Computed values

amorphous form of In2O3, In atom (bonded to 5 O; to 6 O without the defect; 2.74 Å from the defect) at interstitial H (charge +1; as a hydroxyl; nearest metals In at 2.5 Å, In at 2.6 Å, In at 2.7 Å, In at 2.7 Å and In at 2.7 Å) / r2SCAN meta-GGA (remark: such values missed their lab check, which had only other elements; a learned potential made the glass) / quadrupole coupling C_Q of ¹¹⁵In: 371 MHz / field-gradient asymmetry η: 0.35
a-InGaZnO4 (cooling rate 3 K/ps), In atom (bonded to 5 O; 3.02 Å from the defect) at an O vacancy (charge 0; the missing O was bonded to 2 In, 1 Ga and 1 Zn; nearest metals Zn at 1.5 Å, In at 1.9 Å, Ga at 2.1 Å, In at 3.0 Å and Ga at 3.6 Å) / HSE06 on r²SCAN geometries (remark: such values missed their lab check, which had only other elements; a learned potential made the glass; includes a lasting rearrangement of the glass; the sign means little, as η is near 1) / quadrupole coupling C_Q of ¹¹⁵In: -313 MHz
amorphous oxide with a metal composition of In:Ga:Zn = 3:1:2, In atom (bonded to 6 O at 2.04 to 2.60 Å), defect-free, melt-quenched sample 3 / LAK on r²SCAN geometries (remark: such values missed their lab check, which had only other elements; a learned potential made the glass) / quadrupole coupling C_Q of ¹¹⁵In: 232 MHz
amorphous In-Ga-Zn oxide (In:Ga:Zn = 4:2:3), In atom (bonded to 5 O; 3.19 Å from the defect) at an O vacancy holding one H (charge +1; as H on metal; the missing O was bonded to 2 In and 1 Ga; nearest metals Ga at 1.7 Å, In at 2.2 Å, In at 2.3 Å, Zn at 2.7 Å and Zn at 3.5 Å) / LAK on r²SCAN geometries (remark: such values missed their lab check, which had only other elements; a learned potential made the glass) / quadrupole coupling C_Q of ¹¹⁵In: 207 MHz
amorphous In-Ga-Zn oxide (In:Ga:Zn = 5:1:3), In atom (bonded to 5 O; to 6 O without the defect; 2.15 Å from the defect) at an O vacancy (charge 0; the missing O was bonded to 2 In, 1 Ga and 1 Zn; nearest metals Ga at 1.8 Å, In at 2.1 Å, In at 2.1 Å, Zn at 2.5 Å and Ga at 3.5 Å) / r2SCAN meta-GGA (remark: such values missed their lab check, which had only other elements; a learned potential made the glass) / quadrupole coupling C_Q of ¹¹⁵In: -139 MHz / field-gradient asymmetry η: 0.88
amorphous In-Ga-Zn oxide (In:Ga:Zn = 10:1:1), In atom (bonded to 6 O; 3.30 Å from the defect) at interstitial H (charge +1; as a hydroxyl; nearest metals Ga at 2.4 Å, In at 2.6 Å, In at 2.9 Å, In at 3.1 Å and In at 3.3 Å) / LAK on r²SCAN geometries (remark: such values missed their lab check, which had only other elements; a learned potential made the glass; includes a lasting rearrangement of the glass) / quadrupole coupling C_Q of ¹¹⁵In: 323 MHz
amorphous In-Ga-Zn oxide (In:Ga:Zn = 2:1:1), In atom (bonded to 5 O at 2.06 to 2.19 Å), defect-free, quenched sample 2 / HSE06 on r²SCAN geometries (remark: such values missed their lab check, which had only other elements; a learned potential made the glass) / quadrupole coupling C_Q of ¹¹⁵In: -195 MHz
amorphous oxide with a metal composition of In:Ga:Zn = 4:1:1, In atom (bonded to 5 O at 2.06 to 2.19 Å) (the lower in coupling of 2 such), defect-free, melt-quenched sample 1 / r2SCAN meta-GGA (remark: such values missed their lab check, which had only other elements; a learned potential made the glass) / quadrupole coupling C_Q of ¹¹⁵In: -143 MHz / field-gradient asymmetry η: 0.69
a-InGaO (In:Ga = 3:1), In atom (bonded to 5 O; 2.98 Å from the defect) at an O vacancy holding one H (charge -1; as H on metal; the missing O was bonded to 3 In and 1 Ga; nearest metals Ga at 1.3 Å, In at 1.7 Å, In at 2.6 Å, In at 2.6 Å and In at 3.7 Å) / HSE06 on r²SCAN geometries (remark: such values missed their lab check, which had only other elements; a learned potential made the glass; metals trap two of the electrons, and in HSE06 such forms are almost never as stable as charge +1) / quadrupole coupling C_Q of ¹¹⁵In: 392 MHz
a-InZnO (In:Zn = 1:1), In atom (bonded to 6 O; 3.47 Å from the defect) at an O vacancy holding one H (charge +1; as H on metal; the missing O was bonded to 1 In and 3 Zn; nearest metals Zn at 1.9 Å, Zn at 2.0 Å, Zn at 2.2 Å, In at 2.4 Å and Zn at 3.0 Å) / LAK on r²SCAN geometries (remark: such values missed their lab check, which had only other elements; a learned potential made the glass) / quadrupole coupling C_Q of ¹¹⁵In: 218 MHz
amorphous In-Ga oxide (In:Ga = 1:1), In atom (bonded to 5 O; to 6 O without the defect; 2.52 Å from the defect) at an O vacancy (charge +2; the missing O was bonded to 3 In and 1 Ga; nearest metals Ga at 2.0 Å, In at 2.3 Å, In at 2.5 Å, In at 2.7 Å and In at 3.3 Å) / r2SCAN meta-GGA (remark: such values missed their lab check, which had only other elements; a learned potential made the glass) / quadrupole coupling C_Q of ¹¹⁵In: -104 MHz / field-gradient asymmetry η: 0.14
amorphous oxide with a metal composition of In:Ga:Zn = 2:2:1, In atom (bonded to 5 O; 3.23 Å from the defect) at interstitial H (charge -1; as a hydroxyl; nearest metals In at 2.6 Å, In at 2.6 Å, In at 2.8 Å, Zn at 3.1 Å and In at 3.2 Å) / LAK on r²SCAN geometries (remark: such values missed their lab check, which had only other elements; a learned potential made the glass; metals trap two of the electrons, and in HSE06 such forms are almost never as stable as charge +1; includes a lasting rearrangement of the glass) / quadrupole coupling C_Q of ¹¹⁵In: -208 MHz